Calculated properties

compound & symmetry & theory & remark & result & observed \\
\hline
BiTeBr on GeH & - & HSE06 with r2SCAN's spin-orbit shift & unreliable, as it has next to no gap & calculated band gap of GeH 1.95 eV; calculated band gap of BiTeBr 1.41 eV & - \\
Mo(110)/Mo₂N(101) & - & r2SCAN+rVV10 & - & work of separation (WoS) 4.67 J/m²; work of adhesion (capped at twice the metal surface energy) 4.67 J/m²; angle of contact 67.3 °; film–substrate separation 1.44 angstrom & - \\
Cmcm ZrSi2(010) on P-4m2 Ga2AsP(001) [zincblende (100)] & - & r2SCAN+rVV10 with HSE06 band edges & this method failed a lab check: a barrier's change between two metals on one substrate & Φ_Bn 1.02 eV; Φ_Bp 0.738 eV & - \\
C40 NbGe₂(101̄0)/triclinic HfZrO₄(101) [baddeleyite (-101)] stack & - & r2SCAN+rVV10 & this method failed a lab check: work of separation & work of interfacial separation 1.73 J/m² & - \\
ilmenite-type CaSnO₃(101̄4)/cubic GaAs(110) stack & - & r2SCAN+rVV10 & - & work of interfacial separation 1.29 J/m²; minimum interfacial distance 1.90 angstrom; dipole-induced potential shift at the interface -0.547 eV & - \\
R-3m MoB2(01-12) on I41/a HfGeO4(112) & - & r2SCAN+rVV10 with HSE06 band edges & this method failed a lab check: a barrier's change between two metals on one substrate & Φ_Bn 2.10 eV; Φ_Bp 4.14 eV & - \\
monoclinic CuAl(001)/cubic TiN(100) stack & - & r2SCAN+rVV10 & - & work of interfacial separation 1.59 J/m²; minimum interfacial distance 1.90 angstrom; V_CPD 1.62 eV & - \\
niobium tin carbide MAX phase & - & r²SCAN & - & mass density 8.26 g/cm3; formation energy ΔE_cp relative to the most competing phases -34 meV/atom; E_coh 6.40 eV per atom; N(E_F) 0.41 per eV per atom & density = 8.4 g/cm³ \\
a-Ta₀.₈Al₀.₂O₂.₃ on top of 4H-SiC & - & dielectric-dependent PBE0 & a learned potential made the glass & calculated insulator band gap 5.67 eV & - \\
cubic LaCd(100)/GaSe(0001) [P6₃/mmc] stack, fit 2 & - & r2SCAN+rVV10 & - & minimum interfacial distance 2.79 angstrom; dipole-induced potential shift at the interface -2.11 eV & - \\
fcc Pt(110)/monoclinic SrNb₂O₆(010) stack, fit 2 & - & r2SCAN+rVV10 & this method failed a lab check: work of separation & work of interfacial separation 1.46 J/m² & - \\
PtTl2 & I4/mcm & r²SCAN & - & E_f -0.1 eV per atom & - \\
orthorhombic LaScO₃(001) on a cubic KZnF₃(110) substrate, fit 2 & - & r2SCAN+rVV10 with HSE06 band edges & - & valence band step from KZnF₃ to LaScO₃ 1.82 eV; conduction band step from KZnF₃ to LaScO₃ 1.28 eV & - \\
Cmcm TiSi2(021) on Pnma YScO3(100) & - & r2SCAN+rVV10 & this method failed a lab check: work of separation & work of interfacial separation 1.38 J/m² & - \\
cubic TiRu(100)/monoclinic Ag₂SiS₃(001) stack & - & r2SCAN+rVV10 & this method failed a lab check: work of separation & work of interfacial separation 2.32 J/m² & - \\
hexagonal Mg(0001)/orthorhombic PdP₂O₆(210) stack & - & r2SCAN+rVV10 & this method failed a lab check: work of separation & work of interfacial separation 2.40 J/m² & - \\